Simulation summary

Compound, Symmetry, Functional, Result
monoclinic Sr2GeS4, P21/m, r2SCAN+rVV10, field gradient Vzz (Ge) 1.23 ×10²¹ V/m²; field gradient's asymmetry (Ge) 0.21; quadrupole coupling size (Ge) 5.82 MHz; highest NQR line (Ge) 0.967 MHz
monoclinic BaAu4Ge2, C2/m, r2SCAN, "electrons per atom (filled shells, Ge 4p) 3.2; band centre from the Fermi level (filled shells, Ge 4p) -3.28 eV"
monoclinic Y5Te6, C2/m, r2SCAN+rVV10, volume 30.9 Å³/atom
tetragonal Sr2Pd4Sn3Sb, P-4m2, r2SCAN, volume 23.4 Å³/atom
tetragonal Y2AgSi2, P4/mbm, r2SCAN, mean Bader basin volume (Y) 16.1 Å³; mean Bader basin volume (Ag) 25.1 Å³; mean Bader basin volume (Si) 23.6 Å³
monoclinic Cd(NO3)(OH), P21/c, r2SCAN, field gradient Vzz (Cd) -12.2 ×10²¹ V/m²; field gradient's asymmetry (Cd) 0.34; field gradient Vzz (N) -0.44 ×10²¹ V/m²; field gradient's asymmetry (N) 0.26; quadrupole coupling size (N) 0.216 MHz; highest NQR line (N) 0.176 MHz
CrGe2Br6, C2/m, r2SCAN+U+rVV10, electron density of states mass 1.9 m_e; effective density of conduction states at 300 K 6.8e+19 per cm³; distance to the next conduction band of its spin 0.82 eV; distance to the conduction bottom of the other spin 0.71 eV; hole mass 3.2 m_e; hole density of states mass 3.5 m_e
CdTcF6, R-3, r2SCAN, mean Bader basin volume (Cd) 14.3 Å³; mean Bader basin volume (Tc) 10.4 Å³; mean Bader basin volume (F) 15.1 Å³
triclinic Li8Be5(BO3)6, P-1, HSE06, calculated least direct gap 7.78 eV; calculated band gap with spin-orbit coupling 7.67 eV
orthorhombic V2MnSi, Ama2, r2SCAN, elastic constant (C44) 164 GPa; elastic constant (C55) 126 GPa; elastic constant (C66) 127 GPa
Ca2Pt3CuAs4, P-4m2, r2SCAN, field gradient Vzz (Ca) 0.53 ×10²¹ V/m²; field gradient's asymmetry (Ca) 0.81; quadrupole coupling size (Ca) 0.522 MHz; highest NQR line (Ca) 0.104 MHz; field gradient Vzz (Cu) -0.07 ×10²¹ V/m²; field gradient's asymmetry (Cu) 0.00
Y10Ta4O25, Pm, r2SCAN, calculated least direct gap with spin-orbit coupling 3.92 eV
orthorhombic CsAgCdF6, Imma, HSE06, calculated least direct gap 2.69 eV; calculated band gap with spin-orbit coupling 2.54 eV
monoclinic CuNbO3, C2/m, r2SCAN, distance to the next valence band 0.00 eV
C4H7N5O, P-1, r2SCAN+rVV10, mean electron effective mass 2.20 m_e
orthorhombic LaIr2Al10, Cmcm, r2SCAN, colour CIELAB (L*) 82; colour CIELAB (a*) -2; colour CIELAB (b*) 2; colour CIELAB (C*) 2
tetragonal Ni2CuAl, I4/mmm, r2SCAN, interband ε2 (0.5 eV) 34; interband ε2 (0.75 eV) 25; interband ε2 (1 eV) 26; interband ε2 (1.25 eV) 25; interband ε2 (1.5 eV) 23; interband ε2 (2 eV) 14
monoclinic Sr6Ca2Co3Fe5O24, P2, r2SCAN+U, magnetisation 0.75 T; spin polarisation at Fermi level 100 %
cubic Li4Cu3AcF12, Im-3, r2SCAN+U, interband ε2 (0.5 eV) 0.00; interband ε2 (0.75 eV) 0.00; interband ε2 (1 eV) 0.00; interband ε2 (1.25 eV) 0.00; interband ε2 (1.5 eV) 0.00; interband ε2 (2 eV) 0.00
NaCl-type caesium fluoride, -, r2SCAN, "electrons per atom (filled shells, Cs 5p) 5.9; band centre from the valence band top (filled shells, Cs 5p) -5.43 eV; electrons per atom (filled shells, F 2p) 5.9; band centre from the valence band top (filled shells, F 2p) -0.50 eV"
Bi2TeO6, P21/c, r2SCAN, hole mass (along b) 7.0 m_e; hole mass (at 13° from a) 8.1 m_e; hole mass (at 13° from the normal to the ab plane) 10 m_e
hexagonal Sc6RuAs2, P-62m, r2SCAN, Curie Weiss temperature 76 K
tetragonal ZrNbAl, I4/mmm, r2SCAN, resistivity times mean free path along worst axis 11.9 ×10⁻¹⁶ Ω m²
La2NiPt3As4, P-4m2, r2SCAN, mean interband ε2 from 800 to 2500 nm 32